Simulation summary

CaRu2GeN (No. 63) by r²SCAN -> Drude plasma energy ħΩ_p 3.56 eV, rms band velocity at the Fermi level 3.79 ×10⁵ m/s, product of resistivity and mean free path 15.7 ×10⁻¹⁶ Ω m², minimum plasma energy ħω_p 3.29 eV, largest principal value of ωp 3.91 eV, ρλ product along the best axis 12.8 ×10⁻¹⁶ Ω m²
C12H10Br3N2Sb (No. 2) by HSE06 -> computed smallest direct gap 2.55 eV, computed electronic band gap Eg with SOC included 2.43 eV, computed direct band gap with SOC 2.52 eV
Ca4IrCu (No. 15) by r²SCAN -> electric field gradient (EFG) Vzz at copper nuclei 2.22 ×10²¹ V/m², Cu-site field-gradient asymmetry parameter 0.26, magnitude of the Cu quadrupole coupling constant 11.8 MHz, Cu NQR frequency ν_NQR (highest line) 5.98 MHz
CsHfPS5 (No. 2) by r2SCAN+rVV10 -> magnitude of the Hf quadrupole coupling constant 633 MHz, Hf NQR frequency ν_NQR (highest line) 128 MHz, electric field gradient (EFG) Vzz at phosphorus nuclei -3.11 ×10²¹ V/m², P-site field-gradient asymmetry parameter 0.71
Na3Y3MoO8 (No. 12) by r2SCAN+U -> shortest Mo–O bond length 2.05 angstrom, shortest Y–O bond length 2.25 angstrom, shortest Na–O bond length 2.47 angstrom
Ti5Si (No. 155) by r²SCAN -> worst-axis resistivity scaling figure of merit ρ0 × λ 24.1 ×10⁻¹⁶ Ω m²
Sc3Zr2Si3 (No. 193) by r²SCAN -> shortest Sc–Si bond length 2.74 angstrom, shortest Zr–Si bond length 2.83 angstrom
La2RuPt3Ga4 (No. 115), Ru-99 Mossbauer data by r²SCAN -> δIS (Ru, rel. to Ru metal) -0.43 mm/s, ruthenium nuclear quadrupole coupling e²Qq 0.42 mm/s, electric field gradient (EFG) Vzz at ruthenium nuclei 5.44 ×10²¹ V/m², Ru-site field-gradient asymmetry parameter 0.00